## Hf2CO (R-3m), neutral O interstitial, 28-atom cell, from the pure elements
r²SCAN results
remark: doubtful
defect formation enthalpy ΔH_f: -3.83 eV